Calculated properties

[DFT-r2SCAN] MgBe2F6 (C2/c): electron density of states mass = 0.62 m_e, effective density of conduction states at 300 K = 1.2e+19 per cm³, distance to the next conduction band = 3.32 eV, hole mass = 13 m_e, hole density of states mass = 15 m_e, effective density of valence states at 300 K = 1.4e+21 per cm³
[DFT-r2SCAN] AgZrTeO6 (C2/c): electron density of states mass = 3.7 m_e, effective density of conduction states at 300 K = 1.8e+20 per cm³, distance to the next conduction band of its spin = 0.04 eV, hole mass = 2.7 m_e, hole density of states mass = 4.3 m_e, effective density of valence states at 300 K = 2.3e+20 per cm³